Calculated properties

Ca2NiN2 (I4/mmm) by r2SCAN meta-GGA => largest sphere-integrated spin magnetic moment 1.09 μ_B